DFT results

## monoclinic Sc3Y2Al3N8 (scandium yttrium aluminum nitride) in Cm, no. 8
PET-OMat-S+D3(BJ) (machine-learned potential) results
volume: 11 Å3/atom

## cassiterite (SnO2), +1.5% uniaxial strain parallel to [100]
HSE results
calculated lowest direct band-gap energy E_dir: 2.810 eV
measured: unstrained SnO2 (P42/mnm): band gap 3.47 eV (298 K)

## cubic LaSc3N4 (lanthanum scandium nitride) in Pm-3m, no. 221, Imma ordering, 50% unlike pairs
GGA-PBE results
heat of formation: -1.4 eV/atom

## orthorhombic HfNbTi2O8 (hafnium niobium titanium oxide) in Cmm2, no. 35
LDA results
highest spin magnetic moment among all atomic sites: 0.000 Bohr magnetons

## tetragonal Sr2TiSnO6 (strontium titanium tin oxide) in P4/m, no. 83
GGA-PBEsol results
hole effective mass (harmonic mean over directions): 1.078 m_0

## monoclinic Cd4InGaO6 (cadmium indium gallium oxide) in P2/m, no. 10
MACE-MPA-0 (machine-learned potential) results
minimum optical phonon frequency ω_min at the Γ point (imaginary modes negative): -194.2 cm^-1

## monoclinic Ti5Cr2N7 (titanium chromium nitride) in C2/m, no. 12, C2/m ordering, 38% unlike pairs
SevenNet-0 (machine-learned potential) results
remark: without LO-TO splitting
ω_max(Γ): 635 cm^-1

## trigonal ScInN2 (scandium indium nitride) in P-3m1, no. 164, +2.4% uniaxial strain parallel to [0001]
GGA-PBE results
mean transverse strain ε_trans: -0.420 %